Computed values

We ran DFT-r2SCAN on the (20-21) surface of Hf2GeC (space group P63/mmc) and found that its surface energy per unit area is 1.98 J/m².
When the (001) face of TlCu4Te3 (space group Pmmm) is calculated with DFT-r2SCAN, the surface energy per unit area is 0.01 J/m².
We ran DFT-r2SCAN on the (100) face of TiFe5 (space group Cmmm) and found that its surface energy per unit area is 2.39 J/m².
When the (101) face of Bi25GaO39 (space group P1) is calculated with DFT-r2SCAN, the surface energy per unit area is 0.58 J/m².
We ran DFT-r2SCAN on the (110) surface of Pt3Si (space group Pnma) and found that its surface energy per unit area is 1.62 J/m².
When the (10-10) surface of Ti6Si2B (space group P-62m) is calculated with DFT-PBEsol, the surface energy per unit area is 2.62 J/m².
When the (131) face of SrRhSi2 (space group Cmcm) is calculated with DFT-r2SCAN, the surface energy per unit area is 1.03 J/m².
When the (11-23) face of CdIn4Sb4Se (space group R3m) is calculated with r2SCAN+rVV10, the surface energy per unit area is 0.62 J/m².
When the (03-2) face of Mn3Fe9Co (space group P1) is calculated with DFT-r2SCAN, the surface energy per unit area is 2.46 J/m².
When the (131) face of Zr3GeSi (space group Cmmm) is calculated with DFT-r2SCAN, the surface energy per unit area is 1.86 J/m².
We ran DFT-r2SCAN on the (111) surface of AgAu5Ga (space group P4/mmm) and found that its surface energy per unit area is 0.86 J/m².
We ran DFT-r2SCAN on the (103) surface of NbAs (space group I41md) and found that its surface energy per unit area is 1.96 J/m².
When the (110) face of Ga4GeSb2Te (space group I-4) (different surface termination) is calculated with DFT-r2SCAN, the surface energy per unit area is 0.75 J/m².
When the (001) face of Cu2MgSiTe3S (space group Cm) is calculated with r2SCAN+rVV10 (remark: may be polar), the surface energy per unit area is 0.78 J/m².
When the (0001) surface of ZnAl10O16 (space group R3m) is calculated with r2SCAN+rVV10, the surface energy per unit area is 1.45 J/m².
We ran DFT-r2SCAN on the (213) surface of ZrCoNi (space group Imma) and found that its surface energy per unit area is 2.20 J/m².